DFT results

When Li<sub>2</sub>Mn<sub>3</sub>Te<sub>4</sub> (I-42m, No. 121) is calculated with r2SCAN+rVV10 (remark: the magnetic order is undecided), the magnetic energy difference ΔE = E<sub>other</sub> − E<sub>FM</sub> (lowest-energy other order) is -222 meV per magnetic atom.
When CaMn4O8 (C2/m) is calculated with r2SCAN+U (remark: the magnetic order is undecided), the magnetic energy difference ΔE = E<sub>other</sub> − E<sub>FM</sub> (lowest-energy other order) is 0.0 meV per magnetic atom.
We ran r2SCAN on CrFeScSi<sub>2</sub> (Cmme, No. 67) and found that its magnetic energy difference ΔE = E<sub>other</sub> − E<sub>FM</sub> (lowest-energy other order) is -40 meV per magnetic atom.
We ran r2SCAN on Ni3Pd4H2 (I-4m2) and found that its magnetic energy difference ΔE = E<sub>other</sub> − E<sub>FM</sub> (lowest-energy other order) is -5 meV per magnetic atom.
We ran r2SCAN+U+rVV10 on CrF2 (Pbca) and found that its magnetic energy difference ΔE = E<sub>other</sub> − E<sub>FM</sub> (lowest-energy other order) is 3.1 meV per magnetic atom.
When Cs2CoO3 (C2/m) is calculated with r2SCAN+U, the magnetic energy difference ΔE = E<sub>other</sub> − E<sub>FM</sub> (lowest-energy other order) is -289 meV per magnetic atom.
When Cu<sub>2</sub>O<sub>4</sub>Th (I4<sub>1</sub>/a, No. 88) is calculated with r2SCAN, the magnetic energy difference ΔE = E<sub>other</sub> − E<sub>FM</sub> (lowest-energy other order) is -14 meV per magnetic atom.
We ran r2SCAN on orthorhombic Mn2C (Pnnm) and found that its magnetic energy difference ΔE = E<sub>other</sub> − E<sub>FM</sub> (lowest-energy other order) is 75 meV per magnetic atom.